First-principles data

C6H8I4Hg2N2 (P-1) / HSE06+D3 / calculated E_g^dir 3.668 eV